DFT results

- metallic rhodium (space group Fm-3m), cleavage fracture on a (111) plane decorated with Mn_Rh substitutional defects, 4.0 Mn per nm² or 1 per 4 primitive cells of the plane, neutral cell, cut between atomic planes 2.19 Å apart: PBEsol on rescaled r2SCAN geometries (remark: not checked against measurements) Griffith work of fracture after relaxation (both fracture surfaces together) 4.91 J m⁻²
- ruthenium metal (space group P63/mmc), cleavage fracture on a (0001) plane decorated with As_Ru substitutional defects, 3.95 As per nm² or 1 per 4 primitive cells of the plane, neutral cell, cut between atomic planes 2.13 Å apart: r2SCAN (remark: not checked against measurements; r2SCAN probably overstates the clean faces' magnetism) Griffith work of fracture after relaxation (both fracture surfaces together) 4.45 J m⁻²
- tantalum mononitride (space group P-6m2), mode I cleavage on (01-12), WC-type structure, cut between atomic planes 0.42 Å apart, with N outermost on one side and Ta on the other, reconstructed in a cell of 2.94 × 11.69 Å: r2SCAN (remark: not checked against measurements; r2SCAN probably overstates the clean faces' magnetism) relaxed cleavage energy (sum over both faces, most stable structure found in r2SCAN) 6.45 J m⁻²